Computed values

CeRuB2(101) surface (space group Pnma) | DFT-r2SCAN | electron work function 2.5 eV